Simulation summary

Calculations on trigonal Sn$_{3}$TeSe$_{5}$ (P3m1) with rVV10 yield a bulk modulus B of 34 GPa.